Calculated properties

the gas-phase dissociative ionization e⁻ + SeCl(OSiMe3) → Se(OSiMe3) + Cl⁺ + 2 e⁻; ωB97M-V//ωB97X-D3(BJ) (remark: not checked against measurements); thermodynamic threshold energy at 0 K 15.62 eV
dissociative ionization of isolated SnF(hexamethyldisilazide) by electron impact, forming SnF plus a rearranged hexamethyldisilazide cation and 2 electrons, hmds: bis(trimethylsilyl)amido; PBE0-D3(BJ)//ωB97X-D3(BJ) (remark: not checked against measurements); thermodynamic threshold energy at 0 K 9.09 eV
the gas-phase ion-pair formation e⁻ + AsMe2(OSiMe3) → AsMe2⁺ + OSiMe3⁻ + e⁻; r2SCAN-D4//ωB97X-D3(BJ) (remark: not checked against measurements); thermodynamic threshold energy at 0 K 8.72 eV
gas-phase dissociative electron attachment e⁻ + ScCl2(NEt2) → ScCl2 + NEt2⁻; CCSD(T)//ωB97X-D3(BJ) (remark: not checked against measurements); thermodynamic threshold energy at 0 K 3.66 eV
the gas-phase ion-pair formation e⁻ + ZrF4(C2H4) → ZrF3(C2H4)⁺ + F⁻ + e⁻; CCSD(T)//ωB97X-D3(BJ) (remark: not checked against measurements); thermodynamic threshold energy at 0 K 9.82 eV
gas-phase dissociative ionization e⁻ + SbH2(NEt2) → SbH(NEt2)⁺ + H + 2 e⁻; r2SCAN-D4//ωB97X-D3(BJ) (remark: not checked against measurements); thermodynamic threshold energy at 0 K 9.08 eV
gas-phase ion-pair formation e⁻ + TiCl3(dmae) → TiCl3⁻ + dmae⁺ (rearranged) + e⁻, dmae: 2-dimethylaminoethoxo; r2SCAN-D4//ωB97X-D3(BJ) (remark: not checked against measurements); thermodynamic threshold energy at 0 K 7.56 eV
gas-phase dissociative electron attachment e⁻ + WCl5(NHtBu) → WCl4(NHtBu) + Cl⁻; r2SCAN-D4//ωB97X-D3(BJ) (remark: not checked against measurements); thermodynamic threshold energy at 0 K -1.31 eV
gas-phase dissociative electron attachment e⁻ + IrCp(vtms)(CO) → IrCp(vtms)⁻ (rearranged) + CO, vtms: vinyltrimethylsilane; B2GP-PLYP-D3(BJ)//ωB97X-D3(BJ) (remark: not checked against measurements); thermodynamic threshold energy at 0 K 1.57 eV
the gas-phase dissociative electron attachment e⁻ + VHEt3 → VHEt2⁻ (rearranged) + C2H5; CCSD(T)//ωB97X-D3(BJ) (remark: not checked against measurements; a large triples correction); thermodynamic threshold energy at 0 K 1.15 eV
gas-phase dissociative ionization e⁻ + ZrCl2(OiPr) → ZrCl2 + OiPr⁺ (rearranged) + 2 e⁻; CCSD(T)//ωB97X-D3(BJ) (remark: not checked against measurements); thermodynamic threshold energy at 0 K 11.19 eV
the gas-phase dissociative electron attachment e⁻ + TiCl4(thf) → TiCl4⁻ + THF, thf: tetrahydrofuran; B2GP-PLYP-D3(BJ)//ωB97X-D3(BJ) (remark: not checked against measurements); thermodynamic threshold energy at 0 K -1.99 eV